Compound  Space group  Method  Remark  Excess enthalpy over a mechanical mixture of C222 HfZr2TiO8 and C222 HfZr2TiS8 [meV/atom]
HfZr2TiS4O4  C2  SCAN  doubtful: it includes the strain energy of another functional's geometry  200.6